Calculated properties

MnO8Sc2Te (space group Cmmm), selenium atom occupying a tellurium lattice site (Se_Te), 1 in 4 by PBEsol+DMFT -> largest lasting moment of a d shell in the paramagnet 3.000 μB, largest instantaneous moment of a d shell 3.196 μB
Fe3Ni3PdPt (space group P4mm), neutral antisite platinum on the palladium sublattice (Pt_Pd), 32-atom cell by PBEsol+DMFT -> largest lasting moment of a d shell in the paramagnet 2.626 μB, largest instantaneous moment of a d shell 2.824 μB
GeMn3Sn2 (space group P6/mmm) by PBEsol+DMFT -> largest lasting moment of a d shell in the paramagnet 2.454 μB, largest instantaneous moment of a d shell 2.931 μB
CuMo4NbPt2 (space group P-4m2), manganese atom occupying a copper lattice site (Mn_Cu), 1 in 4 by PBEsol+DMFT -> largest lasting moment of a d shell in the paramagnet 2.771 μB, largest instantaneous moment of a d shell 3.128 μB
HfSe8Ti2V (space group P2/m), two-dimensional structure, 2 layers by PBEsol+DMFT -> largest lasting moment of a d shell in the paramagnet 1.209 μB, largest instantaneous moment of a d shell 2.031 μB, mass enhancement of the quasiparticles 1.946
BaF6MnZn (space group P312), neutral xenon interstitial (Xe_i), 27-atom cell by PBEsol+DMFT -> largest lasting moment of a d shell in the paramagnet 4.912 μB, largest instantaneous moment of a d shell 4.921 μB
hexagonal B2Nb, indium atom occupying a niobium lattice site (In_Nb), 1 in 8 by PBEsol+DMFT -> largest lasting moment of a d shell in the paramagnet 0.126 μB, largest instantaneous moment of a d shell 1.692 μB
cubic Cl3MnTl, neutral thallium vacancy (V_Tl), 30-atom cell by PBEsol+DMFT -> largest lasting moment of a d shell in the paramagnet 4.837 μB, largest instantaneous moment of a d shell 4.854 μB
high-pressure delta-O5V2, rhodium atom occupying a vanadium lattice site (Rh_V), 1 in 8 by PBEsol+DMFT -> largest lasting moment of a d shell in the paramagnet 0.940 μB, largest instantaneous moment of a d shell 1.624 μB
S7TeVW3 (space group P3m1), neutral tungsten vacancy (Vac_W) (site 3 of 3), 36-atom cell by PBEsol+DMFT -> largest lasting moment of a d shell in the paramagnet 0.687 μB, largest instantaneous moment of a d shell 1.927 μB
Co2GeMg2 (space group P4/mbm), indium atom occupying a germanium lattice site (In_Ge), 12.5% In by PBEsol+DMFT -> largest lasting moment of a d shell in the paramagnet 0.229 μB, largest instantaneous moment of a d shell 1.364 μB
RuInI6 (space group C2), sheet, 2 layers by PBEsol+DMFT -> largest lasting moment of a d shell in the paramagnet 0.868 μB, largest instantaneous moment of a d shell 1.523 μB
CoIr2Sc3 (space group P-3m1), zirconium atom occupying a scandium lattice site (Zr_Sc) (next to 1 Co and 7 Ir), 16.7% Zr by PBEsol+DMFT -> largest lasting moment of a d shell in the paramagnet 0.565 μB, largest instantaneous moment of a d shell 1.481 μB
MgSnFeF6 (space group C2) by PBEsol+DMFT -> largest lasting moment of a d shell in the paramagnet 3.919 μB, largest instantaneous moment of a d shell 3.929 μB
MnNi2Zn (space group Fm-3m) by PBEsol+DMFT -> largest lasting moment of a d shell in the paramagnet 3.508 μB, largest instantaneous moment of a d shell 3.655 μB
Ni4RhW (space group F-43m) by PBEsol+DMFT -> largest lasting moment of a d shell in the paramagnet 0.133 μB, largest instantaneous moment of a d shell 1.237 μB, mass enhancement of the quasiparticles 1.489
B2 RuV (space group Pm-3m) by PBEsol+DMFT -> largest lasting moment of a d shell in the paramagnet 0.438 μB, largest instantaneous moment of a d shell 1.890 μB
AuInTi (space group Cmcm) by PBEsol+DMFT -> largest lasting moment of a d shell in the paramagnet 0.582 μB, largest instantaneous moment of a d shell 1.773 μB, mass enhancement of the quasiparticles 1.468
Ni2Se3 (space group R-3c), (0001) face, 7.8 Å film by PBEsol+DMFT -> largest lasting moment of a d shell in the paramagnet 0.153 μB, largest instantaneous moment of a d shell 1.076 μB, mass enhancement of the quasiparticles 1.251
Ti2Mn2VNiAl2 (space group P-4m2) by PBEsol+DMFT -> largest lasting moment of a d shell in the paramagnet 1.966 μB, largest instantaneous moment of a d shell 2.669 μB, mass enhancement of the quasiparticles 2.653
Ti3Co4Al (space group P4/mmm) by PBEsol+DMFT -> largest lasting moment of a d shell in the paramagnet 0.399 μB, largest instantaneous moment of a d shell 1.608 μB
Fe3Ga2 (space group R-3m), (11-20) face, 4.0 Å film by PBEsol+DMFT -> largest lasting moment of a d shell in the paramagnet 2.206 μB, largest instantaneous moment of a d shell 2.568 μB
FeSi (space group Pm-3m), manganese atom occupying an iron lattice site (Mn_Fe), 1 in 16 by PBEsol+DMFT -> largest lasting moment of a d shell in the paramagnet 0.070 μB, largest instantaneous moment of a d shell 1.676 μB
CrB-type BTi by PBEsol+DMFT -> largest lasting moment of a d shell in the paramagnet 0.113 μB, largest instantaneous moment of a d shell 1.573 μB, mass enhancement of the quasiparticles 1.141